Computed values

| crystal | symmetry | case | method | remark | result |
|---|---|---|---|---|---|
| Sc5ZrP6(010) slab | C2/m | slab thickness = 5.6 Å | PBEsol | - | work function 4.02 eV |
| Ag2Cu3Al8(110) slab | Cmmm | slab thickness = 6.8 Å | r²SCAN | - | work function 4.47 eV |
| TiAl3 | I4/mmm | Au_Al center (site 5 of 5), 2.08% Au-doped | PBEsol | - | density of states within about 0.4 eV of the Fermi level 0.409 states/eV per atom |
| Hg6SSe5 | Cm | Se_i^{×} center, relative to the pure elements, supercell of 24 atoms | r²SCAN | doubtful: it includes the strain energy of another functional's geometry | defect formation energy 1.19 eV |
| CuTa2Sb3 | P-4m2 | - | mBEEF | - | density of states within about 0.4 eV of the Fermi level 0.500 states/eV per atom |
| MgIn2GeO6 | R3 | - | LDA | - | theoretical widest gap near the Fermi level 2.058 eV; theoretical gap between filled and empty levels 2.058 eV |
| ZrCo2Ni4 | - | film with its surfaces parallel to the (101) planes, thickness ≈ 11 Å, indices referred to the ordered cell, Pd substituted for the outermost Ni | PBEsol | - | work function 4.92 eV |
| Ag3Sn(100) slab | I4/mmm | slab thickness = 6.3 Å | LDA | doubtful: it includes the strain energy of another functional's geometry | surface energy 1.05 J/m² |
| hexagonal Fe3Sn | - | W_Fe center, substituted fraction x = 1/18 | PBEsol+DMFT | - | largest lasting moment of a d shell in the paramagnet 2.006 μB; largest instantaneous moment of a d shell 2.446 μB |
| Sr3RuC4(010) slab | C2/m | slab thickness = 5.6 Å | HSE06 | - | density of states within about 0.2 eV of the Fermi level 0.309 states/eV per atom |
| 2H-Si | - | Co_Si center, substituted fraction x = 1/36 | r²SCAN | doubtful: the moment doesn't fit the electron count, so bands are partly filled on this k-mesh | net spin moment of the cell 0.501 μB; largest spin moment on one atom 0.557 μB |
| NbW | P4/nmm | V_W^{×} center, W-rich environment, 32 atoms per supercell | r²SCAN | - | defect formation energy 3.83 eV |
| VTeSe4 | C2/m | sheet, 2 layers | HSEsol | doubtful | theoretical band gap 0.24 eV |
| Fr2ZnCdSbAs | Cm | - | PET-MAD-S 1.6 (machine-learned potential) | - | bulk modulus 26 GPa |
| Al4PAsSb2 | I-4 | V_As^{×} center, 40-atom supercell | SOGGA11-X | doubtful: the moment doesn't fit the electron count, so bands are partly filled on this k-mesh | theoretical widest gap near the Fermi level 0.740 eV; theoretical gap between filled and empty levels 0.000 eV; net spin moment of the cell 0.750 μB; largest spin moment on one atom 0.033 μB |
| Lu4NiGa12 | Im-3m | - | r²SCAN-L | doubtful | density of states within about 0.4 eV of the Fermi level 0.229 states/eV per atom |
| U2Rh2In(100) slab | P4/mbm | slab thickness = 3.8 Å | r²SCAN | doubtful: it includes the strain energy of another functional's geometry | surface energy 1.56 J/m² |
| Pb3Sn2S4Se | C2 | Ge_Pb center (site 3 of 3), substituted fraction x = 1/15 | r²SCAN | doubtful | substitution energy 0.94 eV |
| Pt2PdAu9 | P4/mmm | V_Au^{×} center (site 1 of 4), 24-atom supercell | HSEsol | - | density of states within about 0.4 eV of the Fermi level 0.296 states/eV per atom |
| HfTi2N3 | P4/nmm | - | r²SCAN | - | density of states within about 0.4 eV of the Fermi level 0.383 states/eV per atom |
| Ba5Cr5O14 | P-3m1 | F_O center (2-fold site), substituted fraction x = 1/14 | r²SCAN | not the ground state | substitution energy -0.88 eV |
| Al6Ge5 | R-3c | Mo_Al center, substituted fraction x = 1/24 | HSE06 | doubtful: it includes the strain energy of another functional's geometry | substitution energy 2.42 eV |
| Hg4Zn3Te7 | Cm | V_Te^{×} center (site 2 of 7), 42-atom supercell | HSE06 | - | theoretical widest gap near the Fermi level 0.506 eV; theoretical gap between filled and empty levels 0.506 eV |
| Sr3GeO | Imma | O_i^{×} center, 30-atom supercell | HISS+SOC | - | theoretical widest gap near the Fermi level 0.985 eV; theoretical gap between filled and empty levels 0.985 eV |